Computed values

With r2SCAN+rVV10 and r2SCAN, we obtain for BiCuSe2 (space group Pnma, no. 62) a strongest infrared line of 134 cm-1, a strongest infrared line's intensity of 338 km/mol, a total infrared intensity of 750 km/mol and a highest polar longitudinal frequency of 210 cm-1.
With r2SCAN + SOC, we obtain for electrons in RbDyS2 (space group R-3m, no. 166) a Seebeck coefficient at 600 K (doping 1e+18 per cm³) of -622 μV/K, a Seebeck coefficient at 600 K (doping 1e+19 per cm³) of -424 μV/K, a Seebeck coefficient at 600 K (doping 1e+20 per cm³) of -232 μV/K and a Seebeck coefficient at 600 K (doping 1e+21 per cm³) of -81 μV/K.
Calculations on Pd3Cu2Ag (space group P4/mmm) with DFT-r2SCAN yield a plasma energy of 6.1 eV, a root mean square Fermi speed of 0.67 ×10⁶ m/s, a states of both spins at Fermi level of 0.46 per eV per atom, an electron phonon coupling lambda of 0.17, a transport electron phonon coupling of 0.14 and a phonon energy below which half of the transport coupling lies of 13 meV.
Calculations on α-AuSe (space group C2/m, no. 12) with r2SCAN + SOC (remark: The undoped crystal's own electrons and holes change the coefficient by 10 μV/K or more up to 10²¹ per cm³ at 300 K, up to 10²¹ at 600 K and up to 10²¹ at 900 K, and the second set's often at heavier doping and lower temperature too. Those values, of which some even have their sign reversed, hang on the overlap, and on giving electrons and holes the same relaxation time. r2SCAN can close a real gap. HSE06 gives these bands no gap) yield a undoped Seebeck coefficient with scattering by density of states (300 K) of -19 μV/K, a undoped Seebeck coefficient with scattering by density of states (600 K) of -23 μV/K and a undoped Seebeck coefficient with scattering by density of states (900 K) of -26 μV/K.